r2SCAN meta-GGA gives a (10-12) slab of K2Pb3ThF12 (space group P-6, hexagonal) a specific surface energy of 0.45 J/m².

r2SCAN meta-GGA predicts that a (001) slab of Sr2LaO3 (space group Immm, orthorhombic) has a specific surface energy of 0.53 J/m².